crystal  symmetry  case  functional  single-axis r.m.s. atomic displacement √⟨u²⟩ of Cu at T = 298 K (r2SCAN meta-GGA) [Å]
Cu2ScTe3  C2/m  -  r2SCAN, harmonic  0.1198
Sr2CuO2Cl  R-3m  element: Cu  r2SCAN, harmonic  0.113